First-principles data

BaPdZn2 (space group R-3m) by OFR2 → DOS near EF (about ±0.2 eV) 0.614 states/eV per atom, average vF 4.794 10⁵ m/s
FePt intermetallic (space group Amm2, No. 38) by PBEsol → DOS near EF (about ±0.2 eV) 0.906 states/eV per atom, spin polarisation of the electronic states near the Fermi level -55.68 %, largest single-site spin moment (m_max) 2.911 Bohr magnetons [experiment: FePt (chemically ordered): ordered moment 2.8 μB (for Fe, neutron diffraction)]
Ba2N2F (space group C2/c) by LDA → DOS near EF (about ±0.2 eV) 0.402 states/eV per atom
Ti2CuGe (space group P4/mmm), +0.5% biaxial strain in the (001) plane by HSE06 → DOS near EF (about ±0.2 eV) 0.683 states/eV per atom, average vF 3.395 10⁵ m/s, strain-induced change in total energy 0.456 meV atom⁻¹, direction-averaged in-plane stress σip (positive for tension) 0.848 GPa
ScRuNiGa (space group F-43m) by HSE06 → DOS near EF (about ±0.2 eV) 0.169 states/eV per atom, average vF 4.723 10⁵ m/s, G_VRH 87.88 GPa, E_VRH 224.3 GPa, elastic stiffness coefficient c11 273.5 GPa, elastic stiffness coefficient c12 113.7 GPa
Hf₂MnAu intermetallic (space group P4/mmm, No. 123) by TPSS → DOS near EF (about ±0.2 eV) 0.725 states/eV per atom, average vF 3.886 10⁵ m/s
W6IrAl (space group Pm-3) by HSE06 → DOS near EF (about ±0.2 eV) 0.736 states/eV per atom
Ir₂PtNi intermetallic (space group I4̄m2, No. 119) by PBEsol → DOS near EF (about ±0.2 eV) 1.148 states/eV per atom, average vF 3.458 10⁵ m/s, G_VRH 155.5 GPa, E_VRH 402.5 GPa, elastic stiffness coefficient c11 473.1 GPa, elastic stiffness coefficient c12 264.0 GPa
AuAgZnIn intermetallic (space group F4̄3m, No. 216) by rMGGAC → DOS near EF (about ±0.2 eV) 0.186 states/eV per atom, average vF 15.50 10⁵ m/s
SrLa intermetallic (space group P3̄m1, No. 164), in the CaLa lattice by HSE06 → DOS near EF (about ±0.2 eV) 0.905 states/eV per atom
Sr2AgMg (space group Amm2) by HSE06 → DOS near EF (about ±0.2 eV) 0.662 states/eV per atom, average vF 5.011 10⁵ m/s, G_VRH 9.68 GPa, E_VRH 25.25 GPa, Hill-averaged Poisson ratio 0.304, isotropic aggregate VP 3.134 km/s
barium zinc germanide (BaZn₂Ge₂) (space group I4/mmm, No. 139) by mBEEF → DOS near EF (about ±0.2 eV) 0.202 states/eV per atom
platinum cobalt silicide (PtCoSi) (space group P4/nmm, No. 129) by r²SCAN+rVV10 → DOS near EF (about ±0.2 eV) 0.693 states/eV per atom
tantalum niobium molybdenum silicide (TaNbMoSi₆) (space group P2, No. 3) by r²SCAN+SOC → DOS near EF (about ±0.2 eV) 0.281 states/eV per atom
iron manganese boride (FeMn₃B₂) (space group Fmm2, No. 42), (001) in-plane biaxial strain of +2%, no out-of-plane cell relaxation by LDA → DOS near EF (about ±0.2 eV) 1.098 states/eV per atom, strain-induced change in total energy 15.39 meV atom⁻¹, direction-averaged in-plane stress σip (positive for tension) 14.25 GPa
CaPdAu₆ intermetallic (space group I4/mmm, No. 139) by r2SCAN → DOS near EF (about ±0.2 eV) 0.246 states/eV per atom
Ti₃W₂Ru intermetallic (space group P4/mmm, No. 123) by WC → DOS near EF (about ±0.2 eV) 1.101 states/eV per atom
lanthanum titanium indium carbide (LaTi₂InC) (space group P4/mmm, No. 123) by SCAN+rVV10 (remark: doubtful: the cells may be in different spin or electronic states, so their differences needn't come from the stated change) → DOS near EF (about ±0.2 eV) 0.693 states/eV per atom
hafnium tantalum vanadium germanide (HfTaV₂Ge₂) (space group P4mm, No. 99) by HSE06 → DOS near EF (about ±0.2 eV) 0.267 states/eV per atom
TiTaNb₆ intermetallic (space group Amm2, No. 38) by vdW-DF → DOS near EF (about ±0.2 eV) 1.553 states/eV per atom
BaMgAgBi intermetallic (space group F4̄3m, No. 216) by PBEsol → DOS near EF (about ±0.2 eV) 0.206 states/eV per atom, average vF 5.299 10⁵ m/s, G_VRH 6.65 GPa, E_VRH 18.86 GPa, elastic stiffness coefficient c11 62.36 GPa, elastic stiffness coefficient c12 26.70 GPa
Sc₃Pt₂Ga intermetallic (space group P4/mmm, No. 123) by vdW-DF-C09 → DOS near EF (about ±0.2 eV) 0.534 states/eV per atom
copper silver silicide (Cu₅AgSi) (space group P4/mmm, No. 123), in the Pd₅AgSi lattice by HISS → DOS near EF (about ±0.2 eV) 0.313 states/eV per atom
hafnium oxide (Hf₃O) (space group R3̄c, No. 167) by PBEsol → DOS near EF (about ±0.2 eV) 0.313 states/eV per atom